wurtzite aluminium nitride (P63mc, No. 186), complex of a nitrogen vacancy and oxygen replacing nitrogen, charge -1, spin 1/2, about Cs symmetry, nucleus: Al with 3 N at 1.91 to 1.95 Å, 2.65 Å from the atom with the most spin, mean of 2 alike by r2SCAN on HSE06 geometries → e²qQ/h of ²⁷Al 5.44 MHz, net spin within the atom's Voronoi cell 0.194 electrons
α-Al2O3 (R-3c), As on O's site, charge 0, spin 1/2, about C2 symmetry, nucleus: Al with 5 O at 1.76 to 2.17 Å and 1 As at 2.15 Å, 2.15 Å from the atom with the most spin, mean of 2 alike by DD-PBE0 on HSE06 geometries → e²qQ/h of ²⁷Al -19.0 MHz, net spin within the atom's Voronoi cell 0.004 electrons
diamond cubic elemental silicon (Fd-3m, No. 227), complex of interstitial iron and an aluminum substitutional, charge +1, spin 2, about Cs symmetry, nucleus: Al with 4 Si at 2.37 to 2.51 Å and 1 Fe at 2.45 Å, part of the defect, 2.45 Å from the atom with the most spin by hybrid DFT (HSE06) → e²qQ/h of ²⁷Al -14.9 MHz, ηQ 0.43, net spin within the atom's Voronoi cell 0.080 electrons, integrated s spin density inside the atomic PAW sphere -0.002 electrons, p-orbital spin population in the atom's PAW sphere 0.024 electrons, atomic d spin population ρd (PAW sphere) 0.002 electrons